1. Ag5In3Bi4 (space group Pmm2): DFT-PBEsol formation energy 0.1 eV/atom
2. Zr₃Ti₃WN₇ (space group Cm): MACE-MPA-0 (machine-learned potential) formation energy -1.5 eV/atom
3. NaCuVN2 (space group P-4m2): DFT (LDA) (remark: doubtful: it includes the strain energy of another functional's geometry) formation energy -0.5 eV/atom
4. CsCl-type TlBr (space group Pm3̄m): PET-MAD-S 1.6 (machine-learned potential) formation energy -1.1 eV/atom; vs observed: formation enthalpy = -172 kJ/mol (298 K)
5. GeBiInTe₄ (space group P2): DFT-r2SCAN (remark: doubtful: it includes the strain energy of another functional's geometry) formation energy -0.2 eV/atom
6. Ga₂BN₃ (space group R3): r2SCAN+D3(BJ) (remark: doubtful: it includes the strain energy of another functional's geometry) formation energy -0.6 eV/atom
7. BaHfH6 (space group R-3m): DFT-PBEsol (remark: doubtful: it includes the strain energy of another functional's geometry) formation energy -0.3 eV/atom
8. TaWSe₂Te₂ (space group P3m1): SevenNet-0 (machine-learned potential) (remark: doubtful: it includes the strain energy of another functional's geometry) formation energy -0.5 eV/atom